* orthorhombic PtPdSi [Pnma], neutral Pd-on-Pt antisite (Pd_Pt), 24-atom cell, chemical potentials of the pure elements: r2SCAN formation energy 0.2 eV